Calculated properties

| Crystal | Space group | Method | Result |
|---|---|---|---|
| rhombohedral Hf1 In2 O6 Zn1 | R3 | PBEsol | volume 12.1 Å³ per atom |
| cubic Au1 Mg1 Pd1 Y1 | F-43m | SevenNet-l3i5 (machine-learned potential) | lowest optical phonon at the zone centre (negative if imaginary) 56.72 cm⁻¹ |